{"compound": "Hf5ZrC4N2", "space_group": "C2/m", "method": "DFT-PBEsol", "calculated band gap [eV]": 0.00}
{"compound": "(0001)-oriented C40 tantalum digermanide surface", "space_group": "P6422", "system": "4.5 Å thick", "method": "DFT (r2SCAN)", "mean distance to the nearest neighbour [Å]": 2.632, "distance between the film's outermost nuclei [Å]": 2.513, "shortest distance between two atoms [Å]": 2.632}
{"compound": "delafossite silver indium oxide", "system": "Hg-for-In substitution (Hg(In)), sublattice concentration 1/7", "method": "DFT (LDA)", "remark": "doubtful: it includes the strain energy of another functional's geometry", "substitution energy [eV]": 4.20}
{"compound": "SnSi2Ge3", "space_group": "C2/m", "method": "LAK", "remark": "doubtful: it includes the strain energy of another functional's geometry", "energy of formation [eV per atom]": 0.12}